Calculated properties

compound	symmetry	system	theory	computed band gap [eV]
Nb2VNi	Ama2	uniaxial [010] strain of +1.6%	HSE06	0.00
SnZnS2	P3m1	-	BEEF-vdW	0.45
Sc4BSb2	I4/mmm	(100)-plane biaxial strain: -3%	HSE06	0.00
HgSb2SeSCl2	Cm	-	GW (G0W0 from HSE06)	2.28
C2N2O2Se	Pnma	1 GPa	HSE06+D3(BJ)	3.06
CsHI2	I4/mcm	uniaxial [100] strain of -1.5%	LDA	3.53
ordered Cs2Mg0.5Cd0.5Sn	C2/m	C2/m ordering, 33% unlike pairs	r2SCANh	0.84
Lu3S4	C2/m	-	GGA-PBEsol	0.00